transition-state theory on optB88-vdW//r2SCAN+rVV10 (no better than guessing on published processes) run on bare Ru(0001) versus amorphous Si2N2O with 1.7 NH2, 3.4 OH and 3.4 NH per nm², initial uptake of bis(cyclopentadienyl)ruthenium with no inhibitor, under 10 Pa of precursor (remark: r2SCAN+rVV10 missed its lab check on sticking probabilities; first steps on ideal surfaces, not a film's selectivity; one patch of a glass that a learned potential made; the limits are for a further step that takes 1 s or no time; the slab has a lower form; this approach missed its lab check on selectivity; uptake on Ru(0001) may be too high) finished: lower limit of log10 of the uptake rate on Ru(0001) over that on Si2N2O (150 °C) = 18.8, upper limit of log10 of the uptake rate on Ru(0001) over that on Si2N2O (150 °C) = 22.4